Computed values

GGA-PBEsol gives AgHg$_2$ScSe$_2$S$_2$ in P1, No. 1 (remark: doubtful) a harmonic average of the effective mass of holes over crystal directions of 1.179 m_0.
MACE-MPA-0 (machine-learned potential) gives Cs$_4$PtO$_4$ in C2/m, No. 12 a mean atomic volume of 26.1 Å^3/atom.